DFT results

Si: silicon with 2 B and 1 Pt added, and 1 Si removed, in charge state −2, structure 46be5a was studied in PBEsol, where its energy relative to the initial configuration equals -1.19 eV.